Simulation summary

1. the gas-phase protolysis IrCl3 + N2H4 → Ir(NH2NH)Cl2 + HCl: PW6B95-D3(BJ)//ωB97X-D3(BJ) (remark: the same calculation in ωB97M-V missed its lab check on transition metals' reaction enthalpies; strong spin-orbit coupling is left out) enthalpy of reaction at 298 K -74.2 kJ mol⁻¹
2. layered hexagonal phase of Al0.75Sc0.25N with hafnium on 6.25% of the cation sites and a compensating cation-vacancy concentration of 2.08% of those sites, constrained to stay flat, epitaxially strained to the (0001) plane of the wurtzite phase at -3% biaxial strain, single Al32Sc12Hf3N48 SQS: r²SCAN+rVV10 mean atomic charge of Al from Bader analysis 2.51 e, mean atomic charge of Sc from Bader analysis 1.85 e, mean atomic charge of Hf from Bader analysis 2.33 e, mean atomic charge of N from Bader analysis -2.28 e
3. (100) silicon with a 2×1 dimer reconstruction and every dimer atom singly I-terminated, etch step (*Si)2(*SiI)SiI + HF(g) → (*Si)2SiIF + *SiHI (HF breaking the Si-Si dimer bond), computational cell spanning 1.18 nm² in the surface plane: RPBE//r²SCAN+rVV10 (remark: r2SCAN+rVV10 missed its lab check on barriers; a higher saddle may lie on the way; a lower path may exist; includes the strain of a crowded layer) ΔE‡ relative to the adsorbed reactants 2.69 eV, E(TS) − E(separated reactants) 2.64 eV, reverse barrier 1.72 eV
4. 3rd TS for Ga-N cleavage with HF2⁻(aq) as the etching species and the Ga(OH)F(H2O)-NHGa(OH)2(H2O) cluster standing in for GaN, 3 further explicit waters, etchant at 1 mol/L, a path on which the metal first binds the new group; at this point: Ga-N breaks and H transfer: B3LYP-D4/C-PCM Ga–N distance to the leaving group 2.829 Å, abs(ν_imag) 186 cm-1
5. 3C-SiC (F-43m), substitutional Ag impurity at the Si site, net magnetization 2 μB (q = -1), 1 μB (q = -2): r2SCAN meta-GGA (remark: the spin is unsure; one charge would lose its carrier to a band; such barriers missed their lab check, and real ones can be far lower) height of the crossing point above the initial-state minimum in the configuration coordinate diagram, electron capture at q = -1 0.07 eV
6. clean wurtzite ZnO(10-10), surface O atom (bonded to 2 Zn, and to Cl of the adsorbate; level with the adsorbate-free surface's top heavy atom) beside reacted ClF3 (split into ClF2 (on O and Zn) and F (on Zn)), 0.75 nm⁻² coverage: HSE06 ΔSCF on r²SCAN+rVV10 geometries (remark: its lab check passed, but had no case like this; other products may be lower; less sure, as electrons probably drifted into a level that the hole pulls down) BE(O 1s) relative to E_vac of the surface prior to adsorption (single-line experimental calibration) 538.76 eV, O 1s relative binding energy (substrate line set to zero) 3.39 eV
7. a-In2O3, O atom (bonded to 4 In; 3.79 Å from the defect) at interstitial H (charge -1; as H on metal; nearest metals In at 2.1 Å, In at 2.2 Å, In at 2.4 Å, In at 2.5 Å and In at 3.2 Å): LAK on r²SCAN geometries (remark: such values missed their lab check; a learned potential made the glass; usually not the lowest form at this charge; includes a lasting rearrangement of the glass) ¹⁷O quadrupolar coupling constant C_Q -2.41 MHz
8. amorphous TaN with one added Na atom, initially placed in the largest voids and relaxed, averaged over sites: RPBE on r²SCAN geometries (remark: the same calculation in r2SCAN missed its lab check; a learned potential made the glass; an estimate, as the glass settled further at some sites; single hops understate the barrier to diffusion) transition-state solution energy for the easiest hop, relative to bulk sodium 2.88 eV
9. cassiterite (SnO2), substitutional N impurity at the O site adjacent to a substitutional In impurity at the Sn site, charge +3, spin 1/2, about C1 symmetry, nucleus: Sn with 6 O at 2.02 to 2.24 Å, 3.1 Å from the atom with the most spin: PBEsol on HSE06 geometries local spin population from Voronoi analysis 0.011 electrons
10. ligand redistribution In(CH3)3(g) + SnCl4(g) → In(CH3)2Cl(g) + Sn(CH3)Cl3(g): ωB97X-D3(BJ) ΔS‡(298 K, 1 bar) relative to separated reactants on the singlet surface -186.5 J/(mol K), ΔE_ZPE (singlet TS minus separated reactants) 6.4 kJ mol⁻¹
11. Si–N bond cleavage in Si(NHSiH3)(NH2)2-NHSiH3 (a silicon nitride cluster model) by HF2⁻ with NH4⁺ in aqueous solution, extra explicit H2O: 3, etchant: 1 mol/L, preassociated, mechanism: associative, path: alternative to lowest found: ωB97M-V/C-PCM//B3LYP-D4 (remark: this method missed its lab check; ωB97M-V's Si-N barriers are far below those from measured etch rates) overall free-energy barrier ΔG‡ (25 °C, largest climb from the reactants or any earlier minimum) 44.3 kJ mol⁻¹
12. acidic Si–O hydrolysis (cluster: Si(CH3)3-OH, model for: low-k SiCOH, etchant: aq. H3O⁺), direct reaction in 1 M etchant without forming an adduct, 3 extra explicit solvent waters: ωB97M-V/C-PCM//B3LYP-D4 (remark: this method missed its lab check; a structure keeps a stray imaginary mode; probably too high, as the hydronium must stay beside the bond) ΔG of the product complex vs. separated reactants (25 °C) 26.6 kJ mol⁻¹
13. layered hexagonal (held flat) GaN with Nd on 25% of the cation sites, stress-free, one quasi-random Ga36Nd12N48 cell: r²SCAN+rVV10 (remark: not checked against measurements) E − Ewz 367.3 meV per formula unit
14. NiSi (Pnma), defect pair formed by two off-centre N-on-Ni substitutionals, MnP prototype, supercell of 96 sites, d = 3.50 Å, d_site = 2.69 Å, no host neighbours in common, both N next to 3 Si and 1 Ni each: PBEsol on rescaled r²SCAN geometries (remark: not checked against measurements; may include binding to the vacancy beside N; the interaction reaches far, so further shells and periodic images may matter) binding energy Eb (positive values indicate an attractive interaction) -0.069 eV
15. transition state in the aqueous cleavage of the Ge-H bond of Ge(GeH3)(SiH3)2-H (a cluster model of SiGe) by HF2⁻, 3 further explicit waters, etchant at 1 mol/L, direct path with no adduct; at this point: Ge-F forms, Ge-H breaks and H transfer: ωB97M-V/SMD//B3LYP-D4 Wiberg bond order between the central Ge and the leaving H 0.35, IAO partial charge of the central Ge 0.24 e, intrinsic atomic orbital (IAO) charge of the departing hydrogen -0.26 e, Wiberg index for the partially formed Ge-F bond 0.33
16. CH3OH* dissociation to CH3O* + H* on CH2CHCH2/Ir(211) with 1.8 CH2CHCH2 species/nm², 1.09 nm² of surface per periodic cell: r²SCAN+rVV10//rev-vdW-DF2 (remark: the same calculation in rev-vdW-DF2 missed its lab check on clean surfaces' barriers) energy barrier for the surface reaction from the adsorbed initial state 0.49 eV, transition-state energy relative to the separately adsorbed products 1.36 eV, transition-state energy relative to that on the clean surface, both referenced to the gas phase 0.09 eV
17. uncovered, distorted (100) face of TaN in its cubic phase, surface Ta atom (bonded to 5 N, and to F of the adsorbate; 0.5 Å below the adsorbate-free surface's top heavy atom) beside reacted CF (split into C (on N and Ta) and F (on Ta)), 0.65 nm⁻² coverage: r²SCAN on r²SCAN+rVV10 geometries (remark: the thin slab distorts; the surface is metastable, as it has a lower form; other products may be lower) Bader charge on Ta in the ground state 2.20 e, final-state Bader charge of Ta, including the core-hole charge 1.71 e
18. gallium interstitial close to the amorphous HfO2/amorphous In3GaZn2O8 interface, 0.0 Å into the amorphous In3GaZn2O8 from interface 2, bonded to 4 O at charge +3, bonded to 1 Ga + 3 O at charge +1: HSE06 hybrid DFT (remark: one site in one model; this method missed its lab check) Fermi-contact term A_iso for Ga-69, atom of highest spin density, q = +2 3461.0 MHz
19. single-layer MoS2 loaded with 1.4 nm⁻² of added F, recoil ejection of SF2 from the surface, outward momentum normal to the surface imparted to the entire SF2 moiety, attached via 3 S–Mo bonds with its S lying 1.35 Å beneath the topmost atom, 1.40 nm² simulation cell, 0 K: PBEsol on r²SCAN geometries (remark: not checked against measurements) ΔE for removal of neutral SF2 to infinity (all atoms frozen) 3.12 eV
20. amorphous In-Ga-Zn oxide (In:Ga:Zn = 2:3:1), O atom (bonded to 2 In and 2 Ga; to 1 In and 2 Ga without the defect; 2.54 Å from the defect) at interstitial H (charge -1; as H on metal; nearest metals Ga at 1.5 Å, Ga at 2.5 Å, Ga at 2.7 Å, In at 2.9 Å and In at 3.2 Å): HSE06 on r²SCAN geometries (remark: such values missed their lab check; a learned potential made the glass; usually not the lowest form at this charge) ¹⁷O quadrupolar coupling constant C_Q 3.82 MHz
21. an O vacancy near the interface of HfO2/SiO2 on Si(001), 2.8 Å into the amorphous HfO2 from interface 3, the second interface of SiO2 with HfO2, at a site bonded to 4 Hf, Fermi level at the VBM of Si, against O2 molecules: r2SCAN meta-GGA (remark: one site in one model; the defect moves or rebonds away from this site; a lower structure may be missing; not checked against measurements) formation energy (q = +2) 5.55 eV
22. Al4Sb3As (P-43m), substitutional O impurity at the As site, chemically ordered alloy: r²SCAN+rVV10 with HSE06 band edges (remark: this method missed its lab check on levels) no-phonon line energy for hole trapping by the defect in charge state -1 0.77 eV, relaxation energy for hole capture in charge state -1 0.54 eV, avg. phonon energy (h⁺ capture at q = -1) 13 meV, Huang–Rhys factor (lower bound) for hole capture in the -1 charge state 42.6, classical hole capture barrier from the configuration coordinate diagram (initial charge -1) 0.02 eV
23. C (Fd-3m), Pt on C's site, net spin 2 μB at charge 0 and 3 μB at charge -1, in a metastable form at charge 0: r2SCAN meta-GGA (remark: such energies were too low in their lab check) Eem for electron capture at q = 0 (vertical, if radiative) 0.97 eV, Franck-Condon photoionization energy for electron release from charge -1 1.33 eV, vertical emission energy for radiative capture of a hole by the defect in charge state -1 3.03 eV, E_abs for hole photoemission to the valence band from q = 0 (vertical) 3.39 eV
24. Cu (Fm-3m), randomly distributed In_Cu substitutional defects, N_defects/N_sites = 25.0/100: LDA on PBEsol geometries (remark: the lattice partly rebuilt itself on relaxing; a cell changed shape, which a film might not allow) Fermi-level DOS per atom 0.31 states/(eV atom)